Calculated properties

When rhombohedral Sc2YN (space group No. 166) is calculated with PBEsol, the mean density of states in a window of roughly ±0.4 eV centred on EF is 0.988 states/eV per atom.
When the (11-20) surface of MoN2 (space group P-6m2) (5.8 Å film) is calculated with LDA (remark: doubtful: it includes the strain energy of another functional's geometry), the E_surf is 3.67 J/m2.
We ran LDA on rhombohedral KRbCl2F12 (space group No. 148) (remark: doubtful: it includes the strain energy of another functional's geometry) and found that its mixing energy relative to KClF6 and RbClF6 in the R-3 structure is 1.159 meV per atom.
We ran GAM on tetragonal Ga4Co3Mn (space group No. 123) and found that its maximum site-projected spin moment is 3.256 μ_B.
When a cadmium-on-gold substitution (Cd_Au) (9-fold site) in hexagonal Zn6Au4Sr (space group No. 187) (25% Cd doping) is calculated with r²SCAN+SOC, the mean density of states in a window of roughly ±0.4 eV centred on EF is 0.335 states/eV per atom.
We ran r2SCAN on an oxygen-on-nitrogen substitution (O_N) (site 2 of 2) in orthorhombic B5N4P (space group No. 44) (1/20 substitution) and found that its lattice constant a is 2.708 Å, its b is 13.64 Å, its unit-cell parameter c is 3.792 Å, its ⟨dNN⟩ (dopant site, 4-fold coordination) is 1.755 Å and its relative change in volume per atom is 0.728 %.
When Bi substituting for Se in Ba2Ag2SeTeF2 (space group P4mm) (1 in 4) is calculated with r²SCAN+D4 (remark: doubtful: it includes the strain energy of another functional's geometry), the substitution energy is 2.46 eV.
When orthorhombic Al2PdFe2B2 (space group No. 65) is calculated with PET-OMat-S (machine-learned potential), the formation energy per atom is -0.52 eV/atom.
We ran vdW-DF-cx on a selenium-on-sulfur substitution (Se_S) (3-fold site) in rhombohedral Cr6LaS8 (space group No. 148) (1/16 substitution) (remark: doubtful: it includes the strain energy of another functional's geometry) and found that its substitution energy is 1.28 eV.
When the (110) surface of cubic MoNb2Ti (space group No. 216) (film 9.1 angstroms in thickness) is calculated with HSE06, the calculated electronic band gap is 0.00 eV.
We ran PBEsol on a cadmium-on-silicon substitution (Cd_Si) in hexagonal Y5Si3 (space group No. 193) (16.7% Cd doping) and found that its mean density of states in a window of roughly ±0.4 eV centred on EF is 0.830 states/eV per atom.
When tetragonal In2CuAu9 (space group No. 123) is calculated with AM05, the mean density of states in a window of roughly ±0.4 eV centred on EF is 0.318 states/eV per atom.
When the (100) surface of orthorhombic Cd5Se2Te3 (space group No. 44) (film 9.0 angstroms in thickness) is calculated with HSE06, the calculated electronic band gap is 2.18 eV. When bulk CdSe0.4Te0.6 (alloy) is measured, the band gap is 1.32 eV (minimum of gap versus composition).
When a lead-on-scandium substitution (Pb_Sc) in NiAs-type ScTe (1/24 substitution) is calculated with r2SCAN, the mean density of states in a window of roughly ±0.4 eV centred on EF is 0.760 states/eV per atom.
We ran HSE12+SOC on the (100) surface of tetragonal ZnCoRhTa (space group No. 119) (film 8.0 angstroms in thickness) and found that its mean density of states in a window of roughly ±0.2 eV centred on EF is 0.309 states/eV per atom.
When monoclinic IrYO4 (space group No. 14) is calculated with SevenNet-0 (machine-learned potential), the atomic volume is 12.4 Å³ per atom.
When a neutral Sn vacancy (site 1 of 2) in RbKSn2Bi2 (space group P3m1) (24-atom cell) is calculated with HSE06, the calculated gap between the highest occupied and lowest unoccupied levels is 0.000 eV.
We ran rev-vdW-DF2 on Sn substituting for Pd (next to 6 Al and 7 Pd) in Pd5Al3 (space group Pbam) (1 in 20) and found that its mean density of states in a window of roughly ±0.4 eV centred on EF is 0.344 states/eV per atom.
We ran r²SCAN+rVV10 on the (010) surface of monoclinic TiZrN (space group No. 12) (film 9.5 angstroms in thickness) and found that its E_vac − EF is 3.24 eV.
When a neutral cobalt monovacancy (V_Co) in trigonal CoSi4 (space group No. 152) (30-atom simulation cell) is calculated with rSCAN (remark: doubtful: the average over energy may be far from the value at the Fermi level itself, and can even change the other way), the mean density of states in a window of roughly ±0.4 eV centred on EF is 0.268 states/eV per atom.
We ran SevenNet-0 (machine-learned potential) on the (110) surface of tetragonal CrMo4Ta3 (space group No. 123) (film 6.7 angstroms in thickness) and found that its E_surf is 2.66 J/m2.
When a silver-on-indium substitution (Ag_In) in tetragonal In2Ru (space group No. 123) (1/16 substitution) is calculated with PBEsol, the substitution energy is 0.72 eV.
We ran HSE06 on the (100) surface of tetragonal VO (space group No. 129) (film 7.0 angstroms in thickness) (remark: doubtful: it includes the strain energy of another functional's geometry) and found that its E_surf is 0.87 J/m2.
When a neutral antimony-on-gallium antisite defect (Sb_Ga) (3-fold site) in rhombohedral Ga2B5P6Sb (space group No. 160) (42-atom cell, chemical potentials of the pure elements) is calculated with PBEsol (remark: doubtful: the cell's symmetry or starting geometry may have kept it from a lower structure), the formation energy is 2.91 eV.